Computed values

## wurtzite AlN with Ca on 16.7% of the cation sites and Sn on 16.7% of the cation sites, stress-free, one quasi-random Al32Ca8Sn8N48 cell
HSE06 on r2SCAN+rVV10 geometries results
remark: this method missed its lab check
calculated band-gap energy (counting any defect levels): 2.17 eV

## ZrO2:La (Pca2₁, 6.25% cation-site substitution, 1.56% of O sites vacant for charge balance), clamped to the polar phase's (111) plane at +1% biaxial strain, in its own lowest orientation, one quasi-random Zr30La2O63 cell
DFT-LDA results
remark: not checked against measurements
calculated band-gap energy (counting any defect levels): 3.39 eV

## Ca-substituted wurtzite ZnO (25% cation-site substitution), (0001) film at -1% biaxial strain, one quasi-random Zn36Ca12O48 cell, lowest unconstrained path found for polarization reversal in 48 formula units
HSE06 on r2SCAN+rVV10 geometries results
calculated band-gap energy (at the transition state): 3.17 eV

## HfO2:Sc (Pca2₁, 12.5% cation-site substitution, 3.12% of O sites vacant for charge balance), (001) film at +2% biaxial strain, one quasi-random Hf28Sc4O62 cell, lowest unconstrained path found for polarization reversal in 32 formula units
HSE06 on r2SCAN+rVV10 geometries results
calculated band-gap energy (at the transition state): 5.37 eV

## antipolar ZrO2 (orthorhombic, Pbca, No. 61) with site occupancies of 12.5% V (cation) and 6.25% N (anion), stress-free, one quasi-random Zr28V4O60N4 cell
HSE06 on r2SCAN+rVV10 geometries results
remark: not checked against measurements
calculated band-gap energy (counting any defect levels): 3.64 eV

## wurtzite ZnS with Mg on 4.17% of the cation sites, stress-free, one quasi-random Zn46Mg2S48 cell
HSE06 hybrid DFT results
remark: this method missed its lab check
calculated band-gap energy (counting any defect levels): 3.40 eV

## perovskite polymorph of GdScO3, (111) film at +2% biaxial strain, space group P21/c
DFT (PBEsol) results
remark: not checked against measurements; 4f levels left out
calculated band-gap energy: 4.51 eV

## HfO2:Gd (Pca2₁, 6.25% cation-site substitution, 1.56% of O sites vacant for charge balance), (001) film at -2% biaxial strain, one quasi-random Hf30Gd2O63 cell, uniform polarization reversal through the tetragonal structure
HSE06 on r2SCAN+rVV10 geometries results
remark: 4f levels left out
calculated band-gap energy (at the transition state): 5.35 eV